Computed values

We ran r2SCAN on tetragonal K2SnCl6 in P4/mnc (+3% uniaxial strain along [001]) and found that its energy relative to the unstrained cell is 0.957 meV/atom and its uniaxial stress, positive in tension is 0.465 GPa.